DFT results

r²SCAN predicts that W in the Σ11 (113) symmetric grain boundary with a [1-10] tilt axis in bcc Mo (taking the place of molybdenum atoms, 1.01 solute atoms per square nanometre) (remark: the solute's site lies off the boundary plane) has a d_min(W-Mo) of 2.67 Å, a QTAIM (Bader) atomic charge of the W solute of -0.14 e and a normal expansion relative to the clean grain boundary of 0.00 Å.